OFR2 run on Ba3YNb2O9 (space group P-3m1), neutral Y interstitial, 30-atom cell finished: density of electronic states g(E) within roughly 0.4 eV on either side of the Fermi level = 0.294 states/eV per atom
DFT (r2SCAN) run on Hf₅ZnSb₃ (space group P6₃/mcm), In-on-Sb substitution, 8.33% In-doped finished: density of electronic states g(E) within roughly 0.4 eV on either side of the Fermi level = 0.448 states/eV per atom
DFT (PBEsol) run on Sr2Pd4In3Ga (space group P-4m2), Ca substituting for Sr, 1 in 8 finished: density of electronic states g(E) within roughly 0.4 eV on either side of the Fermi level = 0.490 states/eV per atom
hybrid DFT (HSE06) run on IrAgCu₂Al₄ (space group P3m1) finished: density of electronic states g(E) within roughly 0.4 eV on either side of the Fermi level = 0.191 states/eV per atom
DFT (r2SCAN) run on TaNb₃Ru (space group Cm) finished: density of electronic states g(E) within roughly 0.4 eV on either side of the Fermi level = 0.650 states/eV per atom, mixing enthalpy with respect to R3̄m Nb₄Ru and R3̄m Ta₄Ru = 16.99 meV/atom
OFR2 run on HfTe (space group P4/nmm) finished: density of electronic states g(E) within roughly 0.4 eV on either side of the Fermi level = 0.653 states/eV per atom
DFT (r2SCAN) run on delta-Pd₂Al₃ (space group P3̄m1), W-on-Al substitution (6-fold site), 3.7% W-doped finished: density of electronic states g(E) within roughly 0.4 eV on either side of the Fermi level = 0.289 states/eV per atom
DFT (PBEsol) run on La₂Zn₅Sn (space group P2₁/m) finished: density of electronic states g(E) within roughly 0.4 eV on either side of the Fermi level = 0.482 states/eV per atom